Calculated properties

SnSiP₂O₈ (C2/m) / DFT-r2SCAN / bulk modulus: 97 GPa
Sc₂O₂Se (P3̄m1) / DFT-r2SCAN / mean Bader charge (Sc): 2.00 e / mean Bader charge (O): -1.37 e / mean Bader charge (Se): -1.26 e
Ti₁₃Se₂₄ (P1̄) / DFT-r2SCAN / states at the Fermi level: 0.41 per eV per atom
AlAuCu₂Sc₄ (R3̄m) / DFT-r2SCAN / electrons per atom (filled shells, Sc 3d): 1.9 / band centre from the Fermi level (filled shells, Sc 3d): -1.93 eV / electrons per atom (filled shells, Cu 3d): 9.7 / band centre from the Fermi level (filled shells, Cu 3d): -3.18 eV / electrons per atom (filled shells, Au 5d): 9.5 / band centre from the Fermi level (filled shells, Au 5d): -5.53 eV
C20H44Li2N4 (P-1) / r2SCAN+rVV10 / hole mass (at 9° from c): 3.7 m_e / hole mass (at 15° from a): 12 m_e / hole mass (at 9° from the normal to the ac plane): 18 m_e
TaGd₂NaO₆ (P2₁/c) / DFT-r2SCAN / field gradient Vzz (Na): -1.05 ×10²¹ V/m² / field gradient's asymmetry (Na): 0.82 / quadrupole coupling size (Na): 2.65 MHz / highest NQR line (Na): 1.46 MHz / field gradient Vzz (Gd): 19.5 ×10²¹ V/m² / field gradient's asymmetry (Gd): 0.97
TiSrTlCl₆ (Cc) / r2SCAN+U+rVV10 / energy above hull: 36 meV/atom / density: 3.97 g/cm³ / formation energy with spin-orbit coupling: -2.015 eV/atom
MnKS₂ (C2/c) / DFT-r2SCAN / distance to the next valence band of its spin: 0.28 eV
C18H14N2O3S (P-1) / r2SCAN+rVV10 shifted to the HSE06 gap / refractive index at 589 nm (at 30° from a): 1.77 / refractive index at 589 nm (at 18° from b): 2.01 / refractive index at 589 nm (at 39° from c): 2.32
Rb2Ce2PuS6 (C2/m) / r2SCAN+rVV10 / spin polarisation of current: 100 %
Fe₂AgBr₆Cl₂ (P1̄) / r2SCAN+U+rVV10 / electron mass (at 16° from the normal to the ab plane): 10 m_e / electron mass (at 18° from a): 17 m_e
C₁₂H₁₁IN₂O (P1̄) / r2SCAN+rVV10 / electrons per atom (filled shells, N 2p): 3.6 / band centre from the valence band top (filled shells, N 2p): -4.80 eV / electrons per atom (filled shells, I 5p): 5.0 / band centre from the valence band top (filled shells, I 5p): -1.57 eV
Au₃RhCa₄ (R3̄m) / DFT-r2SCAN / interband ε2 (3 eV): 3.2 / interband ε2 (5 eV): 5.2
Nb2NiSi2 (C2/m) / DFT-r2SCAN / absorption of a small sphere in water (400 to 700 nm): 12 μm²/μm³ / absorption of a small sphere in water (700 to 1350 nm): 4.6 μm²/μm³
NbZnLaBaO₆ (P1) / DFT-r2SCAN / volume: 13.2 Å³ per atom
Mg₂Ca₆O (Fm3̄m) / DFT-r2SCAN / mean Bader charge (Ca): 1.17 e / mean Bader charge (Mg): -2.27 e / mean Bader charge (O): -1.62 e
PtZnSr₂O₆ (R3̄) / DFT-r2SCAN / states at the Fermi level per eV per atom of its element (Sr 4d): 0.063 / states at the Fermi level per eV per atom of its element (Zn 3d): 0.041 / states at the Fermi level per eV per atom of its element (Pt 5d): 1.15 / states at the Fermi level per eV per atom of its element (O 2p): 0.35
Sr₈Ba (C2/m) / DFT-r2SCAN / shear modulus: 5.0 GPa / Young's modulus: 12.9 GPa / Poisson ratio: 0.30 / density: 2.73 g/cm³ / hydrostatic bulk modulus: 10.6 GPa / universal anisotropy index: 10
AuAsSe (P2₁/c) / r2SCAN+SOC / valence spin splitting: 0.00 meV / valence spin splitting coefficient α: 0.00 eV Å / conduction spin splitting: 0.00 meV / conduction spin splitting coefficient α: 0.00 eV Å
Ba2Pt6GaAl (R-3m) / DFT-r2SCAN / mean interband ε2 from 800 to 2500 nm: 34
OsFe₂Sr₃O₉ (P3̄m1) / r2SCAN+U / electrons per atom (filled shells, Fe 3d): 5.7 / band centre from the Fermi level (filled shells, Fe 3d): -6.03 eV / electrons per atom (filled shells, Os 5d): 5.0 / band centre from the Fermi level (filled shells, Os 5d): -5.66 eV / electrons per atom (filled shells, O 2p): 5.1 / band centre from the Fermi level (filled shells, O 2p): -3.53 eV
Pu₂HCl₃ (C2/m) / r2SCAN+U / electrons per atom (filled shells, Pu 6d): 1.4 / band centre from the Fermi level (filled shells, Pu 6d): -4.58 eV / electrons per atom (filled shells, Pu 5f): 5.6 / band centre from the Fermi level (filled shells, Pu 5f): -1.30 eV / electrons per atom (filled shells, H 1s): 1.1 / band centre from the Fermi level (filled shells, H 1s): -4.84 eV
cubic langbeinite Rb₂Cd₂S₃O₁₂ / DFT-r2SCAN / mean Bader basin volume (Rb): 25.8 Å³ / mean Bader basin volume (Cd): 14.3 Å³ / mean Bader basin volume (S): 3.5 Å³ / mean Bader basin volume (O): 15.9 Å³
AlNa₂K₃F₉ (P3̄m1) / DFT-r2SCAN / states at the Fermi level: 0.24 per eV per atom